DFT results

amorphous phase of In-Ga-Zn-O with 2:3:1 cation stoichiometry, metal atom (of those within 4 Å) whose 1s level changes most at an O vacancy (charge +2) / r²SCAN ΔSCF (remark: not checked against measurements; a learned potential made the glass; without the cell's charged background, about 0.2 eV higher per unit of positive charge; some sites include a lasting rearrangement of the glass) / core-level Ga 2p binding-energy shift (relative to its element's mean in the defect-free film, mean over 6 sites where that is Ga): 0.30 eV / core-level Ga 2p binding-energy shift (relative to its element's mean in the defect-free film, lowest of 6 sites where that is Ga): -0.41 eV / core-level Ga 2p binding-energy shift (relative to its element's mean in the defect-free film, highest of 6 sites where that is Ga): 0.65 eV